compound	symmetry	theory	remark	result
Ba3Mn2S6 (barium manganese sulfide)	#139	optB88-vdW	doubtful: it includes the strain energy of another functional's geometry	E_form -1.65 eV per atom
Zr4TiAg	P4/mmm	HSE06	-	theoretical energy gap 0.00 eV